Task: estimate the r2SCAN+rVV10 result for a surface Al atom (bonded to 3 N, and to N of the adsorbate; 0.1 Å above the adsorbate-free surface's top heavy atom) beside intact adsorbed SiMe3(NMe2) on bare, unpassivated (10-10) AlN (surface concentration Γ = 1.08 nm⁻²) (remark: at best metastable, as a reacted form is lower).
Answer: Al-N bond length (min) 1.80 angstrom, longest Al-N bond distance 1.90 angstrom and interatomic distance of the Al-N bond (substrate to adsorbate) 2.06 angstrom